{"formula": "rhombohedral LaAlO3", "sg": "R-3c, No. 167", "case": "lead-for-aluminum substitution, 12.5% Pb", "xc": "HSE", "theoretical max. energy gap near EF [eV]": 2.799, "theoretical electronic gap between occupied and empty levels [eV]": 1.290, "total magnetic moment per cell [μB]": 1, "largest on-site spin moment [μB]": 0.238, "experimental value": "undoped LaAlO3 (perovskite, R-3c): band gap 5.6 eV"}
{"formula": "Mg2AlBiO6 (magnesium aluminum bismuth oxide)", "sg": "R3, No. 146", "case": "indium-for-aluminum substitution, 1 in 4", "xc": "RS-DDH", "remark": "doubtful", "theoretical max. energy gap near EF [eV]": 3.499}
{"formula": "Nb3SiC", "sg": "Cmcm", "case": "N substituting for C, 1 in 6", "xc": "r²SCAN", "unit-cell edge length a [Å]": 3.329, "lattice parameter b [Å]": 10.42, "lattice constant c [Å]": 8.266, "average distance from the dopant site to its 6 nearest neighbors [Å]": 2.202, "relative variation of the volume per atom [%]": -0.358}
{"formula": "SnPtS2Te2", "sg": "Imm2, No. 44", "xc": "GGA-PBEsol", "atomic volume [Å³/atom]": 25.7}
{"formula": "B2 FeSi", "case": "(110)-oriented surface, 13.5 Å film", "xc": "r2SCAN+rVV10", "density of electronic states g(E) within roughly 0.2 eV on either side of the Fermi level [states/eV per atom]": 0.282}
{"formula": "Ta2Co2Al intermetallic", "sg": "P4/mbm, No. 127", "xc": "AM05", "density of electronic states g(E) within roughly 0.2 eV on either side of the Fermi level [states/eV per atom]": 0.617}
{"formula": "CuAl6 intermetallic", "sg": "Fmmm, No. 69", "xc": "r2SCAN-L", "density of electronic states g(E) within roughly 0.4 eV on either side of the Fermi level [states/eV per atom]": 0.341}
{"formula": "La2Rh3ZnSi4 (lanthanum rhodium zinc silicide)", "sg": "P-4m2, No. 115", "case": "gold-for-rhodium substitution (5-fold site), 1 in 12", "xc": "r2SCAN+rVV10", "substitution energy [eV]": 0.62}
{"formula": "ZrTa3V8 intermetallic", "sg": "P3m1, No. 156", "case": "neutral vanadium-site vacancy (site 1 of 4), 36-atom cell", "xc": "HISS", "density of electronic states g(E) within roughly 0.4 eV on either side of the Fermi level [states/eV per atom]": 0.902}
{"formula": "D019 MoIr3", "case": "lanthanum-for-molybdenum substitution, 1 in 6", "xc": "TPSS", "density of electronic states g(E) within roughly 0.4 eV on either side of the Fermi level [states/eV per atom]": 0.594}
{"formula": "Zr3Ti3GeSi2", "sg": "P-62m", "case": "(10-10) surface, 18.2 Å film", "xc": "MGGAC", "density of electronic states g(E) within roughly 0.2 eV on either side of the Fermi level [states/eV per atom]": 0.737}
{"formula": "CaMgSn2P4O16", "sg": "C2/m", "xc": "r²SCAN", "average distance from Ca to its 6 nearest neighbors [Å]": 2.334, "average distance from Mg to its 6 nearest neighbors [Å]": 2.219}
{"formula": "CoNiSn4", "sg": "R-3m", "case": "(11-20) surface, 8.7 Å film", "xc": "GGA-PBEsol", "remark": "doubtful", "density of electronic states g(E) within roughly 0.2 eV on either side of the Fermi level [states/eV per atom]": 0.736}
{"formula": "Mg7AlPt4 intermetallic", "sg": "C2, No. 5", "case": "middle pair", "xc": "r²SCAN", "d_min(Al–Al) [Å]": 3.875}
{"formula": "In", "sg": "I4/mmm", "case": "Li substituting for In, 1 in 32", "xc": "vdW-DF-C09", "density of electronic states g(E) within roughly 0.4 eV on either side of the Fermi level [states/eV per atom]": 0.421}
{"formula": "Nb2CSe2", "sg": "P-3m1", "xc": "LDA (VWN)", "density of electronic states g(E) within roughly 0.4 eV on either side of the Fermi level [states/eV per atom]": 0.241}
{"formula": "Mn7VB8 (manganese vanadium boride)", "sg": "Cc, No. 9", "case": "far pair", "xc": "r2SCAN+rVV10", "density of electronic states g(E) within roughly 0.4 eV on either side of the Fermi level [states/eV per atom]": 0.409, "DOS spin polarization near EF [%]": 17.00, "total magnetic moment per cell [μB]": 29.63, "largest on-site spin moment [μB]": 2.332}
{"formula": "Sb2Se2Te", "sg": "R3m, No. 160", "case": "rhenium-for-antimony substitution (next to 6 Se), 12.5% Re", "xc": "BEEF-vdW", "total magnetic moment per cell [μB]": 2.001, "largest on-site spin moment [μB]": 1.310}
{"formula": "Mg3La3PdAu2", "sg": "P31m", "xc": "r²SCAN", "density of electronic states g(E) within roughly 0.4 eV on either side of the Fermi level [states/eV per atom]": 0.815}
{"formula": "Na3AuO2", "sg": "P42/mnm", "case": "Mn substituting for Au, 1 in 8", "xc": "HSE", "substitution energy [eV]": -1.07}
{"formula": "TaMo3S4Se4", "sg": "Pm", "xc": "BEEF-vdW", "remark": "doubtful: it includes the strain energy of another functional's geometry", "E_f [eV/atom]": -0.79}
{"formula": "Pd4Bi3 intermetallic", "sg": "I4/mmm, No. 139", "case": "(101)-oriented surface, 10.4 Å film", "xc": "GGA-PBEsol", "work function φ [eV]": 4.36}
{"formula": "CsK2Sb", "sg": "Fm-3m", "case": "Ra substituting for Cs, 1 in 8", "xc": "PET-MAD-S 1.6 (machine-learned potential)", "substitution energy [eV]": 0.34}
{"formula": "ordered PbSe0.75Te0.25", "sg": "I4/mmm, No. 139", "case": "neutral antisite selenium on the tellurium sublattice, 32-atom cell, from the pure elements", "xc": "HSE", "remark": "doubtful: it includes the strain energy of another functional's geometry", "defect formation enthalpy ΔHf [eV]": -0.44}